{"compound": "the reaction MoHCp(CO)3(g) + 10 N2O(g) → Mo(s) + 5 CO2(g) + 3 CO(g) + 3 H2(g) + 10 N2(g)", "method": "CCSD(T) with measured sublimation enthalpies", "reaction enthalpy at 298 K [eV]": -29.29}
{"compound": "reaction Ir(acac)(CO)2(g) → Ir(s) + 3/2 C2H2(g) + 4 CO(g) + 2 H2(g)", "system": "acac: acetylacetonate", "method": "ωB97M(2) with measured sublimation enthalpies", "remark": "the same calculation in ωB97M-V missed its lab check", "reaction enthalpy at 298 K [eV]": 6.64}
{"compound": "reaction 6 Al(CH3)3(g) + 1/2 [ScCl3]2(g) → Al3Sc(s) + 3 AlCl(g) + 18 CH3(g)", "method": "ωB97M-V with measured sublimation enthalpies and rev-vdW-DF2's formation energy of the solid", "remark": "this method missed its lab check", "reaction enthalpy at 298 K [eV]": 35.99}
{"compound": "the reaction Ru(chd)(CO)3(g) + 3/2 O2(g) → Ru(s) + C6H6(g) + 3 CO2(g) + H2(g)", "system": "chd: 1,3-cyclohexadiene", "method": "ωB97M-V with measured sublimation enthalpies", "remark": "this method missed its lab check", "reaction enthalpy at 298 K [eV]": -7.63}
{"compound": "reaction CoH(PF3)4(g) + SiH3CH3(g) → CoSi(s) + 4 PF3(g) + 3/2 H2(g) + CH4(g)", "method": "ωB97M(2) with measured sublimation enthalpies and rev-vdW-DF2's formation energy of the solid", "remark": "the same calculation in ωB97M-V missed its lab check", "reaction enthalpy at 298 K [eV]": 2.49}
{"compound": "the reaction CoCp2(g) + 47/14 Al(CH3)3(g) → CoAl(s) + 33/14 Al(CH3)2Cp(g) + 25/7 CH4(g)", "method": "ωB97M-V with measured sublimation enthalpies and rev-vdW-DF2's formation energy of the solid", "remark": "this method missed its lab check", "reaction enthalpy at 298 K [eV]": -3.82}
{"compound": "reaction 2 RhCp(CO)2(g) + 11 AlH(CH3)2(g) → Rh2Al9(s) + 2 AlCp(g) + 5/2 C2H2(g) + 4 CO(g) + 2 H2(g) + 17 CH4(g)", "method": "ωB97M(2) with measured sublimation enthalpies and rev-vdW-DF2's formation energy of the solid", "remark": "the same calculation in ωB97M-V missed its lab check", "reaction enthalpy at 298 K [eV]": -9.31}
{"compound": "overall reaction MoCl5(g) + (13/4) SiH3N(CH3)2(g) = MoSi2(s) + (5/4) SiCl4(g) + (13/4) CH3NCH2(g) + (13/2) H2(g)", "method": "ωB97M(2) with measured sublimation enthalpies and rev-vdW-DF2's formation energy of the solid", "remark": "the same calculation in ωB97M-V missed its lab check", "reaction enthalpy at 298 K [eV]": -1.77}
{"compound": "reaction TiCl4(g) + 2 SiHCl3(g) + 4 H2(g) → TiSi2(s) + 10 HCl(g)", "method": "ωB97M(2) with measured sublimation enthalpies and rev-vdW-DF2's formation energy of the solid", "remark": "the same calculation in ωB97M-V missed its lab check", "reaction enthalpy at 298 K [eV]": 6.81}
{"compound": "reaction Rh(C2H4)2Cp(g) + 18 H2O(g) → Rh(s) + 9 CO2(g) + 49/2 H2(g)", "method": "ωB97M(2) with measured sublimation enthalpies", "remark": "the same calculation in ωB97M-V missed its lab check", "reaction enthalpy at 298 K [eV]": 6.20}
{"compound": "reaction RuF5(g) + 7 [Al(CH3)2Cl]2(g) → RuAl2(s) + 5 Al(CH3)2F(g) + 7 Al(CH3)Cl2(g) + 11 CH3(g)", "method": "ωB97M(2) with measured sublimation enthalpies and rev-vdW-DF2's formation energy of the solid", "remark": "the same calculation in ωB97M-V missed its lab check", "reaction enthalpy at 298 K [eV]": 14.95}
{"compound": "reaction Ta(CH3O)5(g) + 2 SiHCl3(g) → TaSi2(s) + 5 CO(g) + 11/2 H2(g) + 6 HCl(g)", "method": "ωB97M(2) with measured sublimation enthalpies and rev-vdW-DF2's formation energy of the solid", "remark": "the same calculation in ωB97M-V missed its lab check", "reaction enthalpy at 298 K [eV]": 11.96}
{"compound": "deposition of WSi2(s) from W(CO)6(g) and 2 SiH3CH3(g), releasing 6 CO(g), 2 H2(g) and 2 CH4(g)", "method": "ωB97M(2) with measured sublimation enthalpies and rev-vdW-DF2's formation energy of the solid", "remark": "the same calculation in ωB97M-V missed its lab check", "reaction enthalpy at 298 K [eV]": 1.70}
{"compound": "reaction TiCpCl3(g) + 5 AlH3(N(CH3)3)(g) → Al3Ti(s) + AlCp(g) + AlCl3(g) + 5 N(CH3)3(g) + 15/2 H2(g)", "method": "ωB97M(2) with measured sublimation enthalpies and rev-vdW-DF2's formation energy of the solid", "remark": "the same calculation in ωB97M-V missed its lab check", "reaction enthalpy at 298 K [eV]": 1.21}
{"compound": "deposition of RuAl6(s) from RuCl2(CO)3(g) and 8 Al(CH3)3(g), releasing 2 AlCl(g), 3 CO(g) and 24 CH3(g)", "method": "ωB97M(2) with measured sublimation enthalpies and rev-vdW-DF2's formation energy of the solid", "remark": "the same calculation in ωB97M-V missed its lab check", "reaction enthalpy at 298 K [eV]": 42.11}
{"compound": "reaction 2 Ni(PF3)4(g) + SiCl4(g) + 2 H2(g) → Ni2Si(s) + 8 PF3(g) + 4 HCl(g)", "method": "ωB97M(2) with measured sublimation enthalpies and rev-vdW-DF2's formation energy of the solid", "remark": "the same calculation in ωB97M-V missed its lab check", "reaction enthalpy at 298 K [eV]": 8.80}
{"compound": "the reaction 2 Co(acac)2(g) + 9 Al(CH3)3(g) → Co2Al9(s) + 5/6 CH3CHCH2(g) + 21/2 C2H4(g) + 8 CO(g) + 31/2 CH4(g)", "system": "acac: acetylacetonate", "method": "ωB97M-V with measured sublimation enthalpies and rev-vdW-DF2's formation energy of the solid", "remark": "this method missed its lab check", "reaction enthalpy at 298 K [eV]": 3.60}
{"compound": "reaction 3 IrF6(g) + 35/4 SiH4(g) → Ir3Si5(s) + 15/4 SiF4(g) + 16 H2(g) + 3 HF(g)", "method": "ωB97M(2) with measured sublimation enthalpies and rev-vdW-DF2's formation energy of the solid", "remark": "the same calculation in ωB97M-V missed its lab check", "reaction enthalpy at 298 K [eV]": -46.91}
{"compound": "the reaction PtF6(g) + 5/4 Si2H6(g) → PtSi(s) + 3/2 SiF4(g) + 15/4 H2(g)", "method": "ωB97M(2) with measured sublimation enthalpies and rev-vdW-DF2's formation energy of the solid", "remark": "the same calculation in ωB97M-V missed its lab check", "reaction enthalpy at 298 K [eV]": -20.52}
{"compound": "reaction 2 TaCl5(g) + 13/2 [AlH(CH3)2]2(g) → Ta2Al(s) + 5 Al(CH3)3(g) + 4 Al(CH3)2Cl(g) + 3 Al(CH3)Cl2(g) + 13/2 H2(g)", "method": "ωB97M-V with measured sublimation enthalpies and rev-vdW-DF2's formation energy of the solid", "remark": "this method missed its lab check", "reaction enthalpy at 298 K [eV]": -2.05}
{"compound": "the reaction 5/2 [Al(CH3)2Cl]2(g) + 1/2 [RhCl3]2(g) + 3 H2(g) → RhAl(s) + 4 Al(CH3)Cl2(g) + 6 CH4(g)", "method": "ωB97M(2) with measured sublimation enthalpies and rev-vdW-DF2's formation energy of the solid", "remark": "the same calculation in ωB97M-V missed its lab check", "reaction enthalpy at 298 K [eV]": -7.54}
{"compound": "gas-to-solid reaction forming one NbSi2(s) from NbF5(g) and 13/4 SiH4(g), with 5/4 SiF4(g) and 13/2 H2(g) as by-products", "method": "ωB97M(2) with measured sublimation enthalpies and rev-vdW-DF2's formation energy of the solid", "remark": "the same calculation in ωB97M-V missed its lab check", "reaction enthalpy at 298 K [eV]": -4.68}
{"compound": "the reaction Al(CH3)3(g) + RuO4(g) + 9/2 H2(g) → RuAl(s) + C2H6(g) + CH4(g) + 4 H2O(g)", "method": "CCSD(T) with measured sublimation enthalpies and rev-vdW-DF2's formation energy of the solid", "reaction enthalpy at 298 K [eV]": -10.33}